Computed values

Crystal  Case  Functional  Remark  Quadrupole coupling C_Q of ¹⁷O [MHz]  Field-gradient asymmetry η
amorphous InGaZnO₄ (a-InGaZnO₄)  O atom (bonded to 2 In and 1 Ga; 3.94 Å from the defect) at an O vacancy holding two H (charge +2; as one H on metal and a hydroxyl; the missing O was bonded to 3 In; nearest metals In at 2.0 Å, In at 2.1 Å, In at 2.3 Å, Zn at 3.1 Å and In at 3.2 Å)  r²SCAN  such values missed their lab check; a learned potential made the glass; the sign means little, as η is near 1  3.51  0.94